Computed values

| Formula | Space group | Case | Functional | Result |
|---|---|---|---|---|
| wurtzite GaN | - | F–Sn defect pair (F_i–Sn_Ga), charge +1, C1 symmetry, local vibrational mode: the 2nd highest of 3, in a phonon gap | r2SCAN | KE(defect F)/KE(mode) 0.53; fraction of the mode's kinetic energy on one N atom 2.17 Å from the defect F atom 0.22; fractional contribution to the mode kinetic energy from a Ga neighbour 1.90 Å away from the F of the defect 0.04; fraction of the mode's kinetic energy on a nearby N atom 0.03; angle of the mode eigenvector to the crystallographic c axis at the defect's fluorine atom 7 degrees |
| alpha-quartz SiO2 | P3221 | Al on Si's site next to interstitial Cu, charge +1, C1 symmetry, local vibrational mode: the highest of 2, mostly of atoms other than the defect's Al, in a phonon gap | r2SCAN | KE(O)/KE(mode) for O at 1.81 Å from defect Al (higher ratio of 2 such atoms) 0.40; KE(O)/KE(mode) for O at 1.81 Å from defect Al (lower ratio of 2 such atoms) 0.28; squared amplitude of the normalized mass-weighted eigenvector on a nearby Si atom (larger value of 2 such atoms) 0.13; fraction of the mode's kinetic energy on a nearby Si atom (smaller contribution of 2 such atoms) 0.09 |